DFT results

An O atom (bonded to 1 In, 1 Ga and 1 Zn; 2.79 Å from the defect) at an O vacancy (charge +2; the missing O was bonded to 1 In, 1 Ga and 2 Zn; nearest metals Zn at 2.1 Å, Zn at 2.2 Å, Ga at 2.2 Å, In at 2.3 Å and Ga at 2.9 Å) in InGaZnO₄ (amorphous, quench rate = 3 K/ps) was studied in HSE06 on r2SCAN geometries (remark: such values missed their lab check; a learned potential made the glass), where its ¹⁷O quadrupolar coupling constant C_Q equals 6.22 MHz.
Within LAK on r2SCAN geometries, an O atom (bonded to 2 In and 2 Zn at 2.00 to 2.19 Å) in amorphous In-Zn oxide (In:Zn = 2:1) (defect-free, quenched sample 1) (remark: such values missed their lab check; a learned potential made the glass) is found to have a ¹⁷O quadrupolar coupling constant C_Q of -2.57 MHz.
Within LAK on r2SCAN geometries, an O atom (bonded to 1 In, 1 Ga and 1 Zn; 1.98 Å from the defect) at interstitial H (charge +1; as a hydroxyl; nearest metals Ga at 2.4 Å, Ga at 2.4 Å, Zn at 2.4 Å, Ga at 2.7 Å and Zn at 2.9 Å) in a-In–Ga–Zn–O with cation ratio In:Ga:Zn = 1:2:1 (remark: such values missed their lab check; a learned potential made the glass) is found to have a ¹⁷O quadrupolar coupling constant C_Q of 3.96 MHz.
Within r2SCAN with semicore states, an O atom (bonded to 1 In, 2 Ga and 1 Zn at 1.94 to 2.10 Å) in amorphous In-Ga-Zn oxide (In:Ga:Zn = 1:3:2) (defect-free, quenched sample 3) (remark: such values missed their lab check; a learned potential made the glass) is found to have a ¹⁷O quadrupolar coupling constant C_Q of -1.79 MHz.
An O atom (bonded to 1 In and 2 Zn; to 1 In and 3 Zn without the defect; 3.04 Å from the defect) at an O vacancy holding two H (charge 0; as two H on metals; the missing O was bonded to 3 In and 1 Zn; nearest metals In at 2.1 Å, Zn at 2.1 Å, In at 2.2 Å, In at 2.6 Å and Zn at 2.9 Å) in amorphous In-Zn oxide (In:Zn = 1:3) was studied in HSE06 on r2SCAN geometries (remark: such values missed their lab check; a learned potential made the glass), where its ¹⁷O quadrupolar coupling constant C_Q equals 5.04 MHz.
Within LAK on r2SCAN geometries, an O atom (bonded to 1 Ga and 2 Zn; to 2 In, 1 Ga and 1 Zn without the defect; 2.79 Å from the defect) at an O vacancy (charge +2; the missing O was bonded to 1 In, 1 Ga and 1 Zn; nearest metals Zn at 2.4 Å, Ga at 2.7 Å, In at 2.8 Å, Zn at 3.2 Å and Zn at 3.3 Å) in amorphous In-Ga-Zn oxide (In:Ga:Zn = 5:1:6) (remark: such values missed their lab check; a learned potential made the glass) is found to have a ¹⁷O quadrupolar coupling constant C_Q of 3.80 MHz.
Within LAK on r2SCAN geometries, an O atom (bonded to 2 In, 1 Ga and 1 Zn; 3.05 Å from the defect) at an O vacancy holding two H (charge 0; as two H on metals; the missing O was bonded to 3 In and 1 Ga; nearest metals Ga at 1.9 Å, In at 2.3 Å, In at 2.6 Å, In at 2.6 Å and Ga at 3.3 Å) in amorphous In-Ga-Zn oxide (In:Ga:Zn = 2:1:2) (remark: such values missed their lab check; a learned potential made the glass) is found to have a ¹⁷O quadrupolar coupling constant C_Q of -2.86 MHz.
Within HSE06 on r2SCAN geometries, an O atom (bonded to 2 In and 1 Zn at 1.91 to 2.10 Å) in amorphous In-Zn mixed oxide with a molar In-to-Zn ratio of 5:1 (quenched structure 1, no defects) (remark: such values missed their lab check; a learned potential made the glass) is found to have a ¹⁷O quadrupolar coupling constant C_Q of 4.40 MHz.
Within LAK on r2SCAN geometries, an O atom (bonded to 2 Ga and 1 Zn; 3.07 Å from the defect) at interstitial H (charge -1; as H on metal; nearest metals Zn at 1.7 Å, In at 1.9 Å, Zn at 2.8 Å, Zn at 2.9 Å and Zn at 3.2 Å) in a-In–Ga–Zn–O with cation ratio In:Ga:Zn = 1:3:6 (remark: such values missed their lab check; a learned potential made the glass; usually not the lowest form at this charge) is found to have a ¹⁷O quadrupolar coupling constant C_Q of 5.50 MHz.
An O atom (bonded to 1 In and 2 Zn; 3.16 Å from the defect) at an O vacancy holding one H (charge +1; as H on metal; the missing O was bonded to 1 In and 3 Zn; nearest metals Zn at 1.9 Å, In at 1.9 Å, Zn at 2.1 Å, Zn at 2.6 Å and Zn at 3.3 Å) in amorphous In-Zn mixed oxide with a molar In-to-Zn ratio of 1:1 was studied in HSE06 on r2SCAN geometries (remark: such values missed their lab check; a learned potential made the glass), where its ¹⁷O quadrupolar coupling constant C_Q equals 4.85 MHz.
Within HSE06 on r2SCAN geometries, an O atom (bonded to 1 In and 2 Zn; 3.69 Å from the defect) at interstitial H (charge -1; as a hydroxyl; nearest metals Zn at 2.4 Å, Zn at 2.4 Å, Ga at 3.1 Å, In at 3.4 Å and Ga at 3.4 Å) in a-In–Ga–Zn–O with cation ratio In:Ga:Zn = 1:1:4 (remark: such values missed their lab check; a learned potential made the glass; metals trap two of the electrons, and in HSE06 such forms are almost never as stable as charge +1) is found to have a ¹⁷O quadrupolar coupling constant C_Q of 4.97 MHz.
Within r²SCAN, an O atom (bonded to 1 In, 2 Ga and 1 Zn at 1.87 to 2.31 Å) in a-In–Ga–Zn–O with cation ratio In:Ga:Zn = 2:1:1 (quenched structure 7, no defects) (remark: such values missed their lab check; a learned potential made the glass) is found to have a ¹⁷O quadrupolar coupling constant C_Q of 2.95 MHz and an asymmetry η_Q of the quadrupole coupling tensor of 0.73.
An O atom (bonded to 3 In and 1 Zn at 1.98 to 2.39 Å) in amorphous In-Ga-Zn oxide (In:Ga:Zn = 10:1:1) (defect-free, quenched sample 1) was studied in HSE06 on r2SCAN geometries (remark: such values missed their lab check; a learned potential made the glass), where its ¹⁷O quadrupolar coupling constant C_Q equals -2.17 MHz.
Within r²SCAN, an O atom (bonded to 3 Ga; 3.39 Å from the defect) (the higher in coupling of 2 such) at interstitial H (charge -1; as a hydroxyl; nearest metals Ga at 2.0 Å, Ga at 2.5 Å, Ga at 2.5 Å, Ga at 3.1 Å and Ga at 3.7 Å) in amorphous-phase Ga₂O₃ (remark: such values missed their lab check; a learned potential made the glass; metals trap two of the electrons, and in HSE06 such forms are almost never as stable as charge +1) is found to have a ¹⁷O quadrupolar coupling constant C_Q of 5.74 MHz and an asymmetry η_Q of the quadrupole coupling tensor of 0.21.
Within HSE06 on r2SCAN geometries, an O atom (bonded to 3 In; 3.32 Å from the defect) at an O vacancy (charge +2; the missing O was bonded to 4 In; nearest metals In at 2.2 Å, In at 2.3 Å, In at 2.3 Å, In at 2.7 Å and In at 3.6 Å) in amorphous-phase In₂O₃ (remark: such values missed their lab check; a learned potential made the glass; includes a lasting rearrangement of the glass) is found to have a ¹⁷O quadrupolar coupling constant C_Q of 5.29 MHz.
Within r²SCAN, an O atom (bonded to 1 Ga and 2 Zn; 3.69 Å from the defect) at interstitial H (charge +1; as a hydroxyl; nearest metals Ga at 2.5 Å, Zn at 2.6 Å, Zn at 2.6 Å, Ga at 2.7 Å and In at 2.7 Å) in amorphous In-Ga-Zn oxide (In:Ga:Zn = 1:1:2) (remark: such values missed their lab check; a learned potential made the glass; the sign means little, as η is near 1) is found to have a ¹⁷O quadrupolar coupling constant C_Q of -4.28 MHz and an asymmetry η_Q of the quadrupole coupling tensor of 0.97.
An O atom (bonded to 2 Ga and 1 Zn at 1.84 to 2.08 Å) in amorphous Ga-Zn mixed oxide with a molar Ga-to-Zn ratio of 5:1 (quenched structure 2, no defects) was studied in r²SCAN (remark: such values missed their lab check; a learned potential made the glass), where its ¹⁷O quadrupolar coupling constant C_Q equals 3.47 MHz and its asymmetry η_Q of the quadrupole coupling tensor equals 0.83.
Within LAK on r2SCAN geometries, an O atom (bonded to 4 In; 3.38 Å from the defect) at an O vacancy holding one H (charge -1; as H on metal; the missing O was bonded to 1 Ga and 2 Zn; nearest metals In at 1.6 Å, In at 1.8 Å, Zn at 1.9 Å, Zn at 3.5 Å and In at 3.6 Å) in a-In–Ga–Zn–O with cation ratio In:Ga:Zn = 5:1:3 (remark: such values missed their lab check; a learned potential made the glass; it may ionize in a larger cell; metals trap two of the electrons, and in HSE06 such forms are almost never as stable as charge +1) is found to have a ¹⁷O quadrupolar coupling constant C_Q of 1.43 MHz.
An O atom (bonded to 2 In and 1 Zn; 2.84 Å from the defect) at an O vacancy (charge 0; the missing O was bonded to 2 In and 2 Zn; nearest metals In at 1.7 Å, In at 2.2 Å, Zn at 2.2 Å, Zn at 2.6 Å and In at 3.4 Å) in amorphous In-Ga-Zn oxide (In:Ga:Zn = 4:2:3) was studied in r²SCAN (remark: such values missed their lab check; a learned potential made the glass), where its ¹⁷O quadrupolar coupling constant C_Q equals 6.16 MHz and its asymmetry η_Q of the quadrupole coupling tensor equals 0.25.
Within LAK on r2SCAN geometries, an O atom (neighbours Ga at 1.82 Å (which has 4 O), Zn at 1.85 Å (4 O), In at 2.22 Å (4 O); 3.37 Å from the defect) at an O vacancy (charge 0; the missing O was bonded to 3 In and 1 Ga; nearest metals Ga at 1.5 Å, In at 1.8 Å, In at 2.3 Å, In at 2.8 Å and In at 3.8 Å) in a-In–Ga–Zn–O with cation ratio In:Ga:Zn = 4:1:1 (remark: such values missed their lab check; a learned potential made the glass) is found to have a ¹⁷O quadrupolar coupling constant C_Q of 5.47 MHz and an asymmetry η_Q of the quadrupole coupling tensor of 0.29.
Within r²SCAN, an O atom (bonded to 1 Ga and 2 Zn; 3.23 Å from the defect) at interstitial H (charge +1; as a hydroxyl; nearest metals Ga at 2.3 Å, Zn at 2.3 Å, Ga at 2.4 Å, Ga at 2.6 Å and Zn at 2.8 Å) in amorphous Ga-Zn mixed oxide with a molar Ga-to-Zn ratio of 1:1 (remark: such values missed their lab check; a learned potential made the glass) is found to have a ¹⁷O quadrupolar coupling constant C_Q of 5.18 MHz and an asymmetry η_Q of the quadrupole coupling tensor of 0.57.
Within HSE06 on r2SCAN geometries, an O atom (bonded to 1 In and 2 Ga at 1.85 to 2.09 Å) in a-In–Ga–Zn–O with cation ratio In:Ga:Zn = 3:2:1 (quenched structure 1, no defects) (remark: such values missed their lab check; a learned potential made the glass) is found to have a ¹⁷O quadrupolar coupling constant C_Q of 4.18 MHz.
An O atom (bonded to 3 In and 1 Ga; 3.89 Å from the defect) at an O vacancy holding one H (charge +1; as H on metal; the missing O was bonded to 1 In and 3 Ga; nearest metals Ga at 1.8 Å, In at 2.0 Å, Ga at 2.5 Å, Ga at 2.7 Å and Ga at 3.0 Å) in amorphous In-Ga mixed oxide with a molar In-to-Ga ratio of 1:1 was studied in r²SCAN (remark: such values missed their lab check; a learned potential made the glass), where its ¹⁷O quadrupolar coupling constant C_Q equals 3.10 MHz and its asymmetry η_Q of the quadrupole coupling tensor equals 0.48.
An O atom (bonded to 1 In and 2 Zn; 2.77 Å from the defect) at an O vacancy holding one H (charge -1; as H on metal; the missing O was bonded to 3 In; nearest metals In at 2.1 Å, In at 2.1 Å, In at 2.3 Å, In at 3.5 Å and Zn at 3.5 Å) in amorphous In-Zn mixed oxide with a molar In-to-Zn ratio of 1:5 was studied in LAK on r2SCAN geometries (remark: such values missed their lab check; a learned potential made the glass; it may ionize in a larger cell; metals trap two of the electrons, and in HSE06 such forms are almost never as stable as charge +1), where its ¹⁷O quadrupolar coupling constant C_Q equals 3.97 MHz.
An O atom (bonded to 3 In and 1 Zn at 1.98 to 2.26 Å) in amorphous In-Ga-Zn oxide (In:Ga:Zn = 2:2:1) (defect-free, quenched sample 2) was studied in LAK on r2SCAN geometries (remark: such values missed their lab check; a learned potential made the glass), where its ¹⁷O quadrupolar coupling constant C_Q equals 2.73 MHz.
An O atom (bonded to 1 In and 2 Ga; 3.16 Å from the defect) at an O vacancy (charge 0; the missing O was bonded to 2 In and 1 Ga; nearest metals Ga at 1.6 Å, In at 1.9 Å, In at 2.4 Å, Ga at 3.0 Å and Ga at 3.4 Å) in amorphous In-Ga mixed oxide with a molar In-to-Ga ratio of 1:2 was studied in r²SCAN (remark: such values missed their lab check; a learned potential made the glass), where its ¹⁷O quadrupolar coupling constant C_Q equals 4.87 MHz and its asymmetry η_Q of the quadrupole coupling tensor equals 0.45.
Within LAK on r2SCAN geometries, an O atom (bonded to 4 Zn; 3.02 Å from the defect) at an O vacancy holding one H (charge -1; as H on metal; the missing O was bonded to 2 Ga and 1 Zn; nearest metals Ga at 1.7 Å, Zn at 1.8 Å, Ga at 2.5 Å, Zn at 3.1 Å and Zn at 3.3 Å) in amorphous Ga-Zn mixed oxide with a molar Ga-to-Zn ratio of 1:5 (remark: such values missed their lab check; a learned potential made the glass; metals trap two of the electrons, and in HSE06 such forms are almost never as stable as charge +1) is found to have a ¹⁷O quadrupolar coupling constant C_Q of 2.17 MHz.